DFT results

1. (101) surface of ZnF2, reaction Zn* + 2 F* + SiCl4(g) → Zn vacancy + ZnFCl(g) + SiFCl3(g) at a top Zn atom (originally bonded to 5 F), 1.32 nm² surface cell: r2SCAN+rVV10 (remark: this method missed its lab check on which materials etch) net reaction energy per atom removed 2.51 eV
2. MnCl2 (bulk) [R-3m], etch reaction MnCl2(s) + 2 C2H6(g) → Mn(C2H5)2(g) + 2 HCl(g): rev-vdW-DF2//r2SCAN+rVV10 (remark: only r2SCAN+rVV10 has a lab check's verdict) net reaction energy per atom removed 6.37 eV
3. HfF4 (bulk) [C2/c], etch reaction HfF4(s) + 4 NH3(g) → Hf(NH2)4(g) + 4 HF(g): RPBE//r2SCAN+rVV10 (remark: only r2SCAN+rVV10 has a lab check's verdict) net reaction energy per atom removed 5.51 eV
4. clean β-Ga2O3(010) surface, reaction Ga* + 3 HCl(g) + N2H4(g) → Ga vacancy holding 3 H + GaCl3(N2H4)(g) at a top Ga atom (originally bonded to 3 O), 1.37 nm² surface cell: ωB97M-V//r2SCAN+rVV10 (remark: not checked against measurements; the surface is metastable, as it has a lower form) net reaction energy per atom removed -5.37 eV
5. fluorinated (-111) surface of monoclinic ZrO2 with 18.0 F atoms per nm², reaction Zr* + 4 F* + 2 H2(g) → Zr vacancy + ZrH2F2(g) + 2 HF(g) at a top Zr atom (originally bonded to 6 F; already out on the surface, 6.4 Å from its lattice site), 1.33 nm² supercell with the surface rebuilt: HSE06-D3(BJ)//r2SCAN+rVV10 (remark: r2SCAN+rVV10 missed its lab check on which materials etch; the surface has many rebuilt forms, and lower ones may exist; the surface is metastable, as it has a lower form) net reaction energy per atom removed 6.71 eV
6. alpha-AlF3 (01-12), 6-fold coordinated site, reaction Al* + 3 F* + 2 Hacnac(g) → Al vacancy + AlF(acnac)2(g) + 2 HF(g) (acnac = 4-iminopent-2-en-2-olate) at a top Al atom (originally bonded to 6 F), 1.92 nm² surface cell: RPBE//r2SCAN+rVV10 (remark: r2SCAN+rVV10 missed its lab check on which materials etch) net reaction energy per atom removed 3.02 eV
7. clean α-Al2O3(0001), reaction Al* + 3 iPrOH(g) → Al vacancy holding 3 H + Al(OiPr)3(g) at a top Al atom (originally bonded to 3 O), 1.37 nm² surface cell: ωB97M-V//r2SCAN+rVV10 (remark: r2SCAN+rVV10 missed its lab check on which materials etch) net reaction energy per atom removed -0.45 eV
8. ScF3 (bulk) [Pm-3m], etch reaction ScF3(s) + THF(g) → ScF3(THF)(g): HSE06-D3(BJ)//r2SCAN+rVV10 (remark: only r2SCAN+rVV10 has a lab check's verdict) net reaction energy per atom removed 2.23 eV